[PBEsol] Hf2ZrAl3 in Cmmm, on the lattice of Hf2ZrIn3: D(E) averaged from about 0.2 eV below to about 0.2 eV above E_F = 0.799 states/eV per atom
[HISS] MgY2ScO in P4/mmm (remark: doubtful: it relaxed to a cell whose proportions differ from the given one's by over 8%): D(E) averaged from about 0.2 eV below to about 0.2 eV above E_F = 0.634 states/eV per atom, G_H = 51.82 GPa, VRH Young's modulus = 124.6 GPa, elastic stiffness c11 = 117.0 GPa, elastic stiffness c12 = 7.86 GPa, elastic stiffness c13 = 64.69 GPa
[LAK] rock-salt ZrS in Fm-3m: D(E) averaged from about 0.2 eV below to about 0.2 eV above E_F = 0.688 states/eV per atom, average electron speed at the Fermi level = 7.984 10⁵ m/s
[PBEsol] TiCrC2 in R3m: D(E) averaged from about 0.2 eV below to about 0.2 eV above E_F = 0.083 states/eV per atom
[r2SCAN] ZrHfNbN3 in P3m1: D(E) averaged from about 0.2 eV below to about 0.2 eV above E_F = 0.331 states/eV per atom
[LDA] Pt4Pb in I4/m: D(E) averaged from about 0.2 eV below to about 0.2 eV above E_F = 0.774 states/eV per atom
[rMS-RPBEl] gupeiite (Fe3Si), -3.6% uniaxial strain along [110], other dimensions held: D(E) averaged from about 0.2 eV below to about 0.2 eV above E_F = 0.812 states/eV per atom, average electron speed at the Fermi level = 2.226 10⁵ m/s, DOS spin polarization near E_F = 12.49 %, maximum local spin moment = 2.514 μ_B, uniaxial normal stress (compression negative) = -17.16 GPa [experiment: unstrained Fe3Si (DO3, Fm-3m): ordered moment = 2.2 μB (for Fe, Fe [B] site, 8 Fe neighbours)]
[PBEsol] TaNbAsP in Pmm2: D(E) averaged from about 0.2 eV below to about 0.2 eV above E_F = 0.094 states/eV per atom
[HSE06] HfZrCN in Pmn21, on the lattice of HfMoCN: D(E) averaged from about 0.2 eV below to about 0.2 eV above E_F = 0.174 states/eV per atom
[r2SCAN+D3(BJ)-ATM] Pd5SnSe2 in I4/mmm: D(E) averaged from about 0.2 eV below to about 0.2 eV above E_F = 0.425 states/eV per atom
[PBEsol] Ti4AuZn in P4/mmm, on the lattice of Ti4NiZn: D(E) averaged from about 0.2 eV below to about 0.2 eV above E_F = 0.647 states/eV per atom, intraband plasma frequency ω_p (isotropic average) = 3.379 eV, intraband plasma frequency ω_p (E ∥ ab) = 3.575 eV, c-axis Drude plasma frequency = 2.948 eV, ρ_0λ averaged over transport directions = 14.05 10⁻¹⁶ Ω m², basal-plane ρλ = 12.43 10⁻¹⁶ Ω m²
[HSE06] Ca3AuAl3Ge2 in P-62m: D(E) averaged from about 0.2 eV below to about 0.2 eV above E_F = 0.114 states/eV per atom
[r2SCAN] SnMoSe4 in Cm: D(E) averaged from about 0.2 eV below to about 0.2 eV above E_F = 0.407 states/eV per atom
[r2SCAN+rVV10] PdAl4Si in P4/mmm: D(E) averaged from about 0.2 eV below to about 0.2 eV above E_F = 0.294 states/eV per atom
[HSEsol+SOC] Zr2ZnIn in Cmmm: D(E) averaged from about 0.2 eV below to about 0.2 eV above E_F = 0.564 states/eV per atom, average electron speed at the Fermi level = 4.007 10⁵ m/s
[HSE06] TiNiCu in I4mm: D(E) averaged from about 0.2 eV below to about 0.2 eV above E_F = 0.311 states/eV per atom, average electron speed at the Fermi level = 5.194 10⁵ m/s
[LDA] CsCl-type RhIn, +1.6% biaxial strain in the (110) plane: D(E) averaged from about 0.2 eV below to about 0.2 eV above E_F = 0.567 states/eV per atom, average electron speed at the Fermi level = 4.199 10⁵ m/s, strain energy E_s = 5.368 meV atom⁻¹, ⟨σ_∥⟩ (tension positive) = 3.414 GPa
[WC] TiNbRu3Al in Amm2: D(E) averaged from about 0.2 eV below to about 0.2 eV above E_F = 0.204 states/eV per atom
[r2SCAN-L] RhAl3 in P4/nmm: D(E) averaged from about 0.2 eV below to about 0.2 eV above E_F = 0.430 states/eV per atom
[PBEsol] PbSi3C3Sn in Pm: D(E) averaged from about 0.2 eV below to about 0.2 eV above E_F = 0.279 states/eV per atom
[mBEEF] TaHfMoS6 in P3m1: D(E) averaged from about 0.2 eV below to about 0.2 eV above E_F = 0.336 states/eV per atom
[N12] ScWB2 in Amm2: D(E) averaged from about 0.2 eV below to about 0.2 eV above E_F = 0.351 states/eV per atom, average electron speed at the Fermi level = 4.700 10⁵ m/s
[r2SCAN] Sc3C in P63/mcm: D(E) averaged from about 0.2 eV below to about 0.2 eV above E_F = 1.481 states/eV per atom
[PBEsol] Y2ZnIn3 in Cm, on the lattice of Ca2ZnIn3: D(E) averaged from about 0.2 eV below to about 0.2 eV above E_F = 0.578 states/eV per atom, intraband plasma frequency ω_p (isotropic average) = 3.513 eV, ρ_0λ averaged over transport directions = 20.59 10⁻¹⁶ Ω m²
[PBEsol] Sr2PdSn3 in Cm: D(E) averaged from about 0.2 eV below to about 0.2 eV above E_F = 0.387 states/eV per atom, G_H = 27.46 GPa, VRH Young's modulus = 70.21 GPa, intraband plasma frequency ω_p (isotropic average) = 2.666 eV, ρ_0λ averaged over transport directions = 36.96 10⁻¹⁶ Ω m², Voigt-Reuss-Hill Poisson ratio ν_VRH = 0.278
[HSE06] BaCaZn2Si2 in P-3m1, on the lattice of BaCaZn2Ge2: D(E) averaged from about 0.2 eV below to about 0.2 eV above E_F = 0.098 states/eV per atom
[PBEsol] CuNiSn4 in R-3m: D(E) averaged from about 0.2 eV below to about 0.2 eV above E_F = 0.362 states/eV per atom, G_H = 22.38 GPa, VRH Young's modulus = 61.69 GPa, elastic stiffness c11 = 114.4 GPa, elastic stiffness c12 = 63.62 GPa, elastic stiffness c13 = 75.96 GPa
[optB88-vdW+SOC] MnCo2Ge in Fm-3m, at 2.5 GPa: D(E) averaged from about 0.2 eV below to about 0.2 eV above E_F = 0.303 states/eV per atom, maximum local spin moment = 2.984 μ_B, maximum on-site orbital magnetic moment (absolute value) = 0.029 μ_B [experiment: MnCo2Ge (L21, Fm-3m) at ambient pressure: ordered moment = 3.6 μB (for Mn)]
[PBEsol] VMo2AlN4 in P3m1: D(E) averaged from about 0.2 eV below to about 0.2 eV above E_F = 0.495 states/eV per atom, elastic stiffness c11 = 301.4 GPa, elastic stiffness c12 = 285.7 GPa, elastic stiffness c13 = 166.8 GPa, elastic stiffness c33 = 390.9 GPa, elastic stiffness c44 = 48.29 GPa
[MS-PBEl] Y4SiSeS2 in P2/m: D(E) averaged from about 0.2 eV below to about 0.2 eV above E_F = 0.324 states/eV per atom
[BEEF-vdW] Hf2SnS4TeSe in Cm, +1.12% shear strain between [100] and [010]: D(E) averaged from about 0.2 eV below to about 0.2 eV above E_F = 0.225 states/eV per atom, strain energy E_s = 0.084 meV atom⁻¹, τ = 0.086 GPa
[r2SCAN] TaW in P4/nmm: D(E) averaged from about 0.2 eV below to about 0.2 eV above E_F = 0.623 states/eV per atom, average electron speed at the Fermi level = 6.917 10⁵ m/s, G_H = 98.88 GPa, VRH Young's modulus = 262.6 GPa, elastic stiffness c11 = 410.2 GPa, elastic stiffness c12 = 186.1 GPa